compound	case	theory	remark	result
the reaction Si(CH3)(OH)* → CH3* + SiOH* on Ru(0001)	-	harmonic transition-state theory on optB88-vdW//rev-vdW-DF2	the same calculation in rev-vdW-DF2 missed its lab check on barriers	log10 of the forward rate constant in s⁻¹ (200 °C) 8.5; log10 of the forward rate constant in s⁻¹ (300 °C) 9.3; log10 of the forward rate constant in s⁻¹ (400 °C) 9.8; log10 of the backward rate constant in s⁻¹ (300 °C, per site at unit coverages) 6.4
scission of surface-bound CHNH into surface-bound CH and NH on Rh(111)	-	harmonic transition-state theory on optB88-vdW//rev-vdW-DF2	the same calculation in rev-vdW-DF2 missed its lab check on barriers	log10 of the forward rate constant in s⁻¹ (200 °C) 2.1; log10 of the forward rate constant in s⁻¹ (300 °C) 4.0; log10 of the forward rate constant in s⁻¹ (400 °C) 5.4; log10 of the backward rate constant in s⁻¹ (300 °C, per site at unit coverages) -1.5
ring opening of adsorbed cyclo[C(CHC)CCCHCH] to CCHCHC(C)CHC* on Ir(111)	-	harmonic transition-state theory on rev-vdW-DF2	this method missed its lab check on barriers; the saddle has no imaginary mode on a rigid slab; DFT didn't follow the whole path	log10 of the forward rate constant in s⁻¹ (200 °C) 11.5; log10 of the forward rate constant in s⁻¹ (300 °C) 11.8; log10 of the forward rate constant in s⁻¹ (400 °C) 12.0; log10 of the backward rate constant in s⁻¹ (300 °C) 3.8
reaction CH3OH* + Br* → CH3O* + HBr* on Mo(110) precovered with 5.3 Br per nm²	1.12 nm² cell	harmonic transition-state theory on r2SCAN+rVV10//rev-vdW-DF2	the same calculation in rev-vdW-DF2 missed its lab check on clean surfaces' barriers; the layer rearranges into a higher form than its reference, and a lower one may exist	log10 of the forward rate constant in s⁻¹ (200 °C, per site at unit coverages) -1.4; log10 of the forward rate constant in s⁻¹ (300 °C, per site at unit coverages) 1.0; log10 of the forward rate constant in s⁻¹ (400 °C, per site at unit coverages) 2.8; log10 of the backward rate constant in s⁻¹ (300 °C, per site at unit coverages) 7.9
SiHI(ads) → SiI(ads) + H(ads) on TiSi(210) (Si termination, b < c < a setting)	-	harmonic transition-state theory on RPBE//rev-vdW-DF2	-	log10 of the forward rate constant in s⁻¹ (200 °C) 9.4; log10 of the forward rate constant in s⁻¹ (300 °C) 10.1; log10 of the forward rate constant in s⁻¹ (400 °C) 10.6; log10 of the backward rate constant in s⁻¹ (300 °C, per site at unit coverages) 12.2
reaction Al(N(CH3)2)3* + ScCp2Cl* → Al(N(CH3)2)3Cl* + ScCp2* on Al/Sc-terminated Al3Sc(111)	-	harmonic transition-state theory on RPBE//rev-vdW-DF2	-	log10 of the forward rate constant in s⁻¹ (200 °C, per site at unit coverages) -9.6; log10 of the forward rate constant in s⁻¹ (300 °C, per site at unit coverages) -6.0; log10 of the forward rate constant in s⁻¹ (400 °C, per site at unit coverages) -3.5; log10 of the backward rate constant in s⁻¹ (300 °C, per site at unit coverages) 3.6
the reaction SiF2CH3* → SiFCH3* + F* on Si-terminated hexagonal MoSi2(10-11)	-	harmonic transition-state theory on rev-vdW-DF2	this method missed its lab check on barriers; no saddle was found on the path	log10 of the forward rate constant in s⁻¹ (200 °C) 13.0; log10 of the forward rate constant in s⁻¹ (300 °C) 13.1; log10 of the forward rate constant in s⁻¹ (400 °C) 13.1; log10 of the backward rate constant in s⁻¹ (300 °C, per site at unit coverages) 11.4
dissociation of CHC* into CH* and C* on Si-terminated C49 TiSi2(021) (lattice parameters a < c < b)	-	harmonic transition-state theory on rev-vdW-DF2	this method missed its lab check on barriers	log10 of the forward rate constant in s⁻¹ (200 °C) 4.9; log10 of the forward rate constant in s⁻¹ (300 °C) 6.3; log10 of the forward rate constant in s⁻¹ (400 °C) 7.3; log10 of the backward rate constant in s⁻¹ (300 °C, per site at unit coverages) 0.1